{"formula": "clean m-HfO2(-111)", "case": "C atom (in C2H6N; bonded to 3 H and N; one of 2 alike) of the adsorbed product of the step ZrCp(NMe2)3 → Zr(C5H5)(NMe2)2* + NMe2*, at a coverage of 0.76/nm²", "xc": "r²SCAN+rVV10", "remark": "the product may have lower forms", "C–H bond length [angstrom]": 1.10, "C–N bond length [angstrom]": 1.44, "height z (z = 0 at the top heavy atom of the adsorbate-free surface) [angstrom]": 2.1}